Simulation summary

[DFT (r2SCAN)] BaPb2Br3I3 (space group P-6, no. 174): electron effective mass m* = 0.75 m_e
[DFT (PBEsol)] Cu2CoBr4 (space group I-42m): electron effective mass m* = 6.74 m_e
[TM] MgAl2Se2S2 (space group C2, no. 5) (remark: doubtful): electron effective mass m* = 0.41 m_e
[hybrid DFT (HSE06)] Al5P2Sb3 (space group I-4m2, no. 119): electron effective mass m* = 0.24 m_e
[hybrid DFT (HSE06)] Zn3P2O8 (space group P-1, no. 2): electron effective mass m* = 0.43 m_e
[GLLB-SC] MgCd3HgSeTe4 (space group P1, no. 1): electron effective mass m* = 0.10 m_e
[DFT (PBEsol)] CaPb2SnTe4 (space group P2/m, no. 10) (remark: doubtful): electron effective mass m* = 0.12 m_e
[r2SCAN+D3(BJ)] barium pyroselenite (space group C2/c, no. 15), nanosheet, layer count 2: electron effective mass m* = 2.64 m_e
[r2SCAN-L] CsLi2BiBr6 (space group R-3, no. 148): electron effective mass m* = 0.95 m_e
[DFT (PBEsol)] Mg2CdZn2S5 (space group I-4m2, no. 119): electron effective mass m* = 0.20 m_e
[DFT (LDA)] LiFeCl4 (space group I-4, no. 82) (remark: doubtful): electron effective mass m* = 4.59 m_e
[MS2] YAlNb2O8 (space group C2, no. 5) (remark: doubtful): electron effective mass m* = 2.64 m_e
[r2SCAN+D4] KBiSeTe (space group R3m, no. 160): electron effective mass m* = 0.18 m_e
[DFT (PBEsol)] Ba2MgS2I2 (space group I4/mmm, no. 139): electron effective mass m* = 0.48 m_e
[r2SCAN+D4] CuS2C2O6F6 (space group P-1, no. 2) (remark: doubtful): electron effective mass m* = 5.51 m_e
[TASK] NiS6F2 (space group C2/m, no. 12) (remark: not the ground state): electron effective mass m* = 1.38 m_e
[mBEEF] Cd2HgS2Se (space group Imm2): electron effective mass m* = 0.10 m_e
[DFT (LDA)] Mo4S2Te5Se (space group Pm, no. 6): electron effective mass m* = 0.58 m_e
[DFT (r2SCAN)] Ir4BiSb3Se4 (space group R3): electron effective mass m* = 0.27 m_e
[DFT (LDA)] Sc4N2Se3 (space group C2/m, no. 12): electron effective mass m* = 0.68 m_e
[DFT (PBEsol)] Cd2HgZn2S5 (space group Cm, no. 8): electron effective mass m* = 0.11 m_e
[DFT (PBEsol)] Li3WO3F3 (space group R3, no. 146) (remark: doubtful): electron effective mass m* = 5.26 m_e
[DFT (LDA)] Ga2TeSe (space group Pnma, no. 62), nanosheet, layer count 1: electron effective mass m* = 0.16 m_e
[DFT (r2SCAN)] InGaAl4P2Sb4 (space group Cm, no. 8): electron effective mass m* = 0.20 m_e